Formula  Symmetry  Functional  Result  experimental value
CdSb2Te4  R-3m  HSE06 with spin-orbit coupling  calculated band gap 0.38 eV  -
SrRh6As4  No. 187  PBEsol with the coupling to phonons  Sommerfeld coefficient γ 17.19 mJ/(mol K²)  -
In3Cr5O12  No. 146  r²SCAN+U  largest atomic moment 2.47 μB; magnetisation 0.78 T; lead of parallel spins over the best other order 0.7 meV per magnetic atom  -
HgVO3  P21/c  r²SCAN, of the electrons alone, at long wavelengths  birefringence 0.325; refractive index 2.400  -
KPd2As2  No. 12  phonons alone in r²SCAN, at 300 K  mean free path of electrons at 300 K in r2SCAN 5.8 nm  -
BeThB2O6  Pca21  r2SCAN  net moment 0.00 μB/atom  -
LiSr3NbO6  No. 167  HSE06, of the electrons alone, at long wavelengths  birefringence 0.026; refractive index 1.905  -
Cs2CdI2Cl2  No. 139  r2SCAN  electronic permittivity by r2SCAN 3.27  -
ScCl3  No. 148  HSE06  calculated band gap 5.17 eV  -
Na7CdBC57  P1  r2SCAN  energy of formation 0.02 eV/atom  -
KAg3S2  No. 164  r²SCAN+rVV10  density 4.61 g/cm³; energy above competing phases 59 meV/atom; cohesive energy 3.20 eV/atom  -
YCuOS  Cmme  HSE06  calculated band gap 2.14 eV  -
VCoB3  No. 63  r2SCAN  mean linear thermal expansion at 300 K in the full quasi-harmonic approximation by r2SCAN 6.2 10⁻⁶/K; share of the positive part of the expansion at 300 K that modes with a negative Grüneisen parameter cancel, by r2SCAN 0.0 %  -
γ-GaSe  R3m  r²SCAN+D4  mean electron mass 0.21 m_e  GaSe (phase not stated): electron mass 0.3 m_e (along c, direct-gap conduction band minimum)
CuScSeS  P3m1  r2SCAN  volume 19.2 Å³/atom  -
ZnInGaTe4  No. 82  r²SCAN+rVV10  energy of formation -0.46 eV/atom  -